{"formula": "Cu2GaAlS4", "sg": "I-4", "case": "electrons", "xc": "r2SCAN + spin-orbit coupling", "Seebeck coefficient at 300 K (doping 1e+18 per cm³) [μV/K]": -305, "Seebeck coefficient at 300 K (doping 1e+19 per cm³) [μV/K]": -130, "Seebeck coefficient at 300 K (doping 1e+20 per cm³) [μV/K]": -36}
{"formula": "MgAl2H8", "sg": "P-3m1", "case": "holes", "xc": "r2SCAN + spin-orbit coupling", "Seebeck coefficient at 300 K (doping 1e+18 per cm³) [μV/K]": 697, "Seebeck coefficient at 300 K (doping 1e+19 per cm³) [μV/K]": 499, "Seebeck coefficient at 300 K (doping 1e+20 per cm³) [μV/K]": 303, "Seebeck coefficient at 300 K (doping 1e+21 per cm³) [μV/K]": 132}
{"formula": "Rb2PbCr2O8", "sg": "R-3m", "case": "electrons in the conduction band", "xc": "HSE06 + spin-orbit coupling", "Seebeck coefficient at 300 K (doping 1e+18 per cm³) [μV/K]": -602, "Seebeck coefficient at 300 K (doping 1e+19 per cm³) [μV/K]": -404, "Seebeck coefficient at 300 K (doping 1e+20 per cm³) [μV/K]": -208, "Seebeck coefficient at 300 K (doping 1e+21 per cm³) [μV/K]": -43}
{"formula": "Sr2RuH6", "sg": "Fm-3m", "case": "hole carriers", "xc": "r2SCAN + spin-orbit coupling", "remark": "The holes are so heavy that they may hop rather than move in bands, which the calculation assumes", "Seebeck coefficient at 300 K (doping 1e+18 per cm³) [μV/K]": 801, "Seebeck coefficient at 300 K (doping 1e+19 per cm³) [μV/K]": 603, "Seebeck coefficient at 300 K (doping 1e+20 per cm³) [μV/K]": 405, "Seebeck coefficient at 300 K (doping 1e+21 per cm³) [μV/K]": 211}